Simulation summary

r2SCAN meta-GGA predicts that LaCeHgO₂ (I4mm, no. 107) has a 400–700 nm absorption cross section per volume of a sphere in water in the small-particle limit of 29 μm²/μm³ and a 700–1350 nm absorption cross section per volume of a sphere in water in the small-particle limit of 16 μm²/μm³.